Simulation summary

## tetragonal SrAu₂SnGe [#129]
r2SCAN results
plasma frequency ωp: 5.29 eV
square root of the mean-square Fermi velocity: 8.44 ×10⁵ m/s
electrical resistivity times electron MFP: 15.2 ×10⁻¹⁶ Ω m²
smallest principal plasma frequency: 4.93 eV
highest plasma frequency ωp in any direction: 5.46 eV
best-axis ρλ: 13.8 ×10⁻¹⁶ Ω m²

## orthorhombic Pd₄Sb [#65]
r2SCAN results
plasma frequency ωp: 5.59 eV
square root of the mean-square Fermi velocity: 6.86 ×10⁵ m/s
electrical resistivity times electron MFP: 11.5 ×10⁻¹⁶ Ω m²
smallest principal plasma frequency: 5.22 eV
highest plasma frequency ωp in any direction: 6.25 eV
best-axis ρλ: 9.83 ×10⁻¹⁶ Ω m²

## monoclinic BaCu₂Ga₂ [#15]
r2SCAN results
plasma frequency ωp: 2.89 eV
square root of the mean-square Fermi velocity: 4.82 ×10⁵ m/s
electrical resistivity times electron MFP: 30.6 ×10⁻¹⁶ Ω m²
smallest principal plasma frequency: 2.55 eV
highest plasma frequency ωp in any direction: 3.21 eV
best-axis ρλ: 24.9 ×10⁻¹⁶ Ω m²

## monoclinic Ag₅GaTe₆ [#12]
r²SCAN+rVV10 results
plasma frequency ωp: 3.65 eV
square root of the mean-square Fermi velocity: 5.30 ×10⁵ m/s
electrical resistivity times electron MFP: 21.1 ×10⁻¹⁶ Ω m²
smallest principal plasma frequency: 3.40 eV
highest plasma frequency ωp in any direction: 3.86 eV
best-axis ρλ: 19.3 ×10⁻¹⁶ Ω m²

## tetragonal TaNiAu₂ [#99]
r2SCAN results
plasma frequency ωp: 5.42 eV
square root of the mean-square Fermi velocity: 5.37 ×10⁵ m/s
electrical resistivity times electron MFP: 9.57 ×10⁻¹⁶ Ω m²
smallest principal plasma frequency: 4.84 eV
highest plasma frequency ωp in any direction: 5.69 eV
best-axis ρλ: 8.19 ×10⁻¹⁶ Ω m²

## hexagonal Ti₄GaC₂Bi [#187]
r2SCAN results
plasma frequency ωp: 3.99 eV
square root of the mean-square Fermi velocity: 4.91 ×10⁵ m/s
electrical resistivity times electron MFP: 16.1 ×10⁻¹⁶ Ω m²
smallest principal plasma frequency: 1.63 eV
highest plasma frequency ωp in any direction: 4.75 eV
best-axis ρλ: 11.6 ×10⁻¹⁶ Ω m²

## La6FeNiIn2 [I4mm]
r2SCAN results
plasma frequency ωp: 3.64 eV
square root of the mean-square Fermi velocity: 3.99 ×10⁵ m/s
electrical resistivity times electron MFP: 15.9 ×10⁻¹⁶ Ω m²
smallest principal plasma frequency: 3.58 eV
highest plasma frequency ωp in any direction: 3.66 eV
best-axis ρλ: 15.8 ×10⁻¹⁶ Ω m²

## Ba2AuSe [Cmcm]
r²SCAN+rVV10 results
plasma frequency ωp: 2.62 eV
square root of the mean-square Fermi velocity: 3.67 ×10⁵ m/s
electrical resistivity times electron MFP: 29.8 ×10⁻¹⁶ Ω m²
smallest principal plasma frequency: 0.95 eV
highest plasma frequency ωp in any direction: 3.36 eV
best-axis ρλ: 19.5 ×10⁻¹⁶ Ω m²

## orthorhombic Ba₂Mg₅Ga₃ [#72]
r2SCAN results
plasma frequency ωp: 2.51 eV
square root of the mean-square Fermi velocity: 3.16 ×10⁵ m/s
electrical resistivity times electron MFP: 27.6 ×10⁻¹⁶ Ω m²
smallest principal plasma frequency: 2.06 eV
highest plasma frequency ωp in any direction: 2.76 eV
best-axis ρλ: 23.9 ×10⁻¹⁶ Ω m²

## orthorhombic La₂AuSe [#63]
r²SCAN+rVV10 results
plasma frequency ωp: 3.15 eV
square root of the mean-square Fermi velocity: 4.39 ×10⁵ m/s
electrical resistivity times electron MFP: 22.8 ×10⁻¹⁶ Ω m²
smallest principal plasma frequency: 1.41 eV
highest plasma frequency ωp in any direction: 3.85 eV
best-axis ρλ: 16.0 ×10⁻¹⁶ Ω m²

## tetragonal ZnIn₁₂Bi₃ [#123]
r2SCAN results
plasma frequency ωp: 5.94 eV
square root of the mean-square Fermi velocity: 9.47 ×10⁵ m/s
electrical resistivity times electron MFP: 14.4 ×10⁻¹⁶ Ω m²
smallest principal plasma frequency: 5.86 eV
highest plasma frequency ωp in any direction: 6.10 eV
best-axis ρλ: 14.2 ×10⁻¹⁶ Ω m²

## orthorhombic La₂InGa₂ [#65]
r2SCAN results
plasma frequency ωp: 2.97 eV
square root of the mean-square Fermi velocity: 4.14 ×10⁵ m/s
electrical resistivity times electron MFP: 24.6 ×10⁻¹⁶ Ω m²
smallest principal plasma frequency: 2.43 eV
highest plasma frequency ωp in any direction: 3.69 eV
best-axis ρλ: 16.6 ×10⁻¹⁶ Ω m²

## tetragonal Ti₃Nb₂In [#123]
r2SCAN results
plasma frequency ωp: 3.38 eV
square root of the mean-square Fermi velocity: 3.48 ×10⁵ m/s
electrical resistivity times electron MFP: 16.0 ×10⁻¹⁶ Ω m²
smallest principal plasma frequency: 1.84 eV
highest plasma frequency ωp in any direction: 3.93 eV
best-axis ρλ: 12.1 ×10⁻¹⁶ Ω m²

## orthorhombic Zr₅FePt₂ [#55]
r2SCAN results
plasma frequency ωp: 2.62 eV
square root of the mean-square Fermi velocity: 2.31 ×10⁵ m/s
electrical resistivity times electron MFP: 18.1 ×10⁻¹⁶ Ω m²
smallest principal plasma frequency: 2.33 eV
highest plasma frequency ωp in any direction: 3.07 eV
best-axis ρλ: 14.0 ×10⁻¹⁶ Ω m²

## tetragonal Zr₃Zn₂ [#123]
r2SCAN results
plasma frequency ωp: 2.73 eV
square root of the mean-square Fermi velocity: 3.18 ×10⁵ m/s
electrical resistivity times electron MFP: 22.8 ×10⁻¹⁶ Ω m²
smallest principal plasma frequency: 1.26 eV
highest plasma frequency ωp in any direction: 3.22 eV
best-axis ρλ: 16.8 ×10⁻¹⁶ Ω m²

## tetragonal LiLa₄Cd₃ [#139]
r2SCAN results
plasma frequency ωp: 3.16 eV
square root of the mean-square Fermi velocity: 3.56 ×10⁵ m/s
electrical resistivity times electron MFP: 19.5 ×10⁻¹⁶ Ω m²
smallest principal plasma frequency: 3.13 eV
highest plasma frequency ωp in any direction: 3.21 eV
best-axis ρλ: 19.0 ×10⁻¹⁶ Ω m²